Calculated properties

We ran optB88-vdW on zinc-blende Sn0.5Ge0.5 and found that its volume is 30 Å³/atom. We ran CHGNet 0.3.0 (machine-learned potential) on BiCuOTe [P4/nmm, No. 129] and found that its volume is 20 Å³/atom. When Co4AgCu3 [I4/mmm] (+2.4% uniaxial strain along [001]) is calculated with DFT-PBE, the volume is 12 Å³/atom. When Co21Sc2B6 [Fm-3m, No. 225] is calculated with DFT-PBE, the volume is 10 Å³/atom.